PBEsol ΔSCF on r²SCAN+rVV10 geometries run on adsorbate-free Ru(0001), N atom (bonded to 2 C and Hf) of intact adsorbed Hf(NEt2)4, surface concentration Γ = 0.63 nm⁻² (remark: its lab check passed, but had no case like this; the hole is probably overscreened in this small cell; a charge-transfer final state, so the main line may lie higher) finished: BE(N 1s) relative to the Fermi edge with single-line experimental calibration = 397.93 eV
PBEsol ΔSCF on r²SCAN+rVV10 geometries run on clean β-Si₃N₄(0001) surface, surface N atom (bonded to H and 2 Si; 0.3 Å below the adsorbate-free surface's top heavy atom) beside reacted hexafluoroacetylacetone (enol) (split into C5HF6O2 (on N and Si) and H (on N)), surface concentration Γ = 0.67 nm⁻² (remark: its lab check passed, but had no case like this; the surface is metastable, as it has a lower form; other products may be lower) finished: N 1s core ionization energy (relative to the vacuum level of the surface with no adsorbate, calibrated using one experimental peak) = 403.33 eV, E_B(N 1s) − E_B(substrate N 1s) = 0.52 eV
r²SCAN ΔSCF on r²SCAN+rVV10 geometries run on hydroxylated (1̄11) face of monoclinic-phase HfO₂ bearing 2.3 terminal and 2.3 bridging OH groups per square nanometer, N atom (in C12H29N3Ta; bonded to 2 C and Ta, and to Hf of the surface) of the adsorbed product of the step O-H* + Ta(NtBu)(NEt2)3 → O-Ta(NtBu)(NEt2)2* + HNEt2, surface concentration Γ = 0.76 nm⁻² (remark: its lab check passed, but had no case like this; the product may have lower forms) finished: N 1s core ionization energy (relative to the vacuum level of the surface with no adsorbate, calibrated using one experimental peak) = 402.95 eV
RPBE ΔSCF on r²SCAN+rVV10 geometries run on pristine (001) facet of C54-type TiSi₂, N atom (bonded to 2 C and Si; one of 3 alike) of intact adsorbed SiH(NMe2)3, surface concentration Γ = 0.64 nm⁻² (remark: its lab check passed, but had no case like this; the thin slab distorts; the surface is metastable, as it has a lower form; the hole is probably overscreened in this small cell) finished: BE(N 1s) relative to the Fermi edge with single-line experimental calibration = 399.41 eV